Calculated properties

CH4 adsorbed on α-cristobalite SiO2(101) with 2.4 OSiMe3 and 2.4 OH per nm², coverage 0.61 per nm², intact by HSE06-D3//r2SCAN+rVV10 (remark: not checked against measurements; one of several forms of this termination) => adsorption energy, defined as E(adsorbate/surface) − E(surface) − E(free adsorbate) -0.23 eV
HCl adsorbed on bare Si(111), with adatoms and rest atoms (2×2), not dissociated, surface concentration 0.65E14 cm-2 by r2SCAN+rVV10 (remark: this method missed its lab check; at best metastable, as a reacted form is lower in r2SCAN+rVV10) => adsorption energy, defined as E(adsorbate/surface) − E(surface) − E(free adsorbate) -0.40 eV